First-principles data

1. bare Si(001)-2×1 surface, reaction Si2H6(g) → Si2H5* + H* (dissociative adsorption) at the two atoms of one dimer (bare Ge and bare Ge), 2.36 nm² cell: r2SCAN+rVV10 TS distance between the Si and Ge atoms that become bonded 2.78 Å, TS distance between the H and Ge atoms that become bonded 1.65 Å, TS bond length of the Si–H bond that is cleaved 1.79 Å, νi(TS), lower bound 206 1/cm
2. Cl-terminated Ge(001)-(2×1) except at the reaction site, reaction Si2H6(g) → SiH3* + SiH3* (dissociative adsorption) at the two atoms of one dimer (bare Ge and bare Ge), 2.56 nm² cell: r2SCAN+rVV10 (remark: the saddle may be that of another motion) distance between Si and Ge at the transition state, the shorter of two bonds the reaction forms 3.14 Å, distance between Si and Ge at the transition state, the longer of two bonds the reaction forms 3.52 Å, d(Si–Si) at the TS (bond cleaved) 2.40 Å, νi(TS), lower bound 43 1/cm